Simulation summary

Bi$_{2}$Ti$_{2}$Sr$_{2}$OF$_{2}$ (space group I4/mmm, No. 139) by PBEsol -> mean atomic volume 19.8 Å³/atom
PbGe$_{3}$SSe$_{3}$ (space group Cm, No. 8), -0.75% uniaxial deformation along [010] by PBEsol -> mean atomic volume 22.9 Å³/atom
Au5Cu4Bi (space group P3m1) by LDA+SOC -> electronic DOS in a window of about ±0.2 eV centered on the Fermi energy 0.377 states/eV per atom
Bi$_{2}$Sc$_{2}$Sb$_{2}$S$_{9}$ (space group Cm, No. 8) by PET-OMAD-S+D3(BJ) (machine-learned potential) -> B$_{0}$ 45 GPa
ZnAs$_{2}$Te (space group R3m, No. 160), +0.5% isotropic strain within the (0001) plane by rev-vdW-DF2 -> average electron effective mass 0.20 m_0
ZrMgSe$_{2}$ (space group P6$_{3}$/mmc, No. 194) by r²SCAN -> B$_{0}$ 91 GPa
Hf2SiGe (space group Pmmm) by revTPSS (remark: doubtful: it includes the strain energy of another functional's geometry) -> E$_{f}$ -0.57 eV atom⁻¹
HgCd$_{5}$S$_{3}$TeSe$_{2}$ (space group Cm, No. 8) by r²SCAN -> mean atomic volume 28.2 Å³/atom
ZnSnPb$_{2}$Te$_{4}$ (space group P4/mmm, No. 123) by PBEsol -> R at 589 nm 67.29 %, RI at 589 nm 4.129, extinction coefficient κ (λ = 589 nm) 4.918, RI at 193 nm 1.282, extinction coefficient κ (λ = 193 nm) 1.872
Mg2Ni2Si3 (space group C2/m), -1% uniaxial strain along [100] by PET-OMAD-S (machine-learned potential) -> strain energy 0.752 meV per atom, σ$_{uniaxial}$ (tensile > 0) -1.751 GPa
CN2OSe2 (space group P212121) by rev-vdW-DF2 -> E$_{f}$ 0.40 eV atom⁻¹
MgHg4S4Te (space group I-4m2) by MACE-MPA-0 (machine-learned potential) -> G$_{Hill}$ 14.21 GPa, Hill-averaged Young's modulus 38.60 GPa, elastic stiffness constant C$_{11}$ 69.56 GPa, elastic stiffness constant C$_{12}$ 25.33 GPa, elastic stiffness constant C$_{13}$ 40.29 GPa, elastic stiffness constant C$_{33}$ 58.33 GPa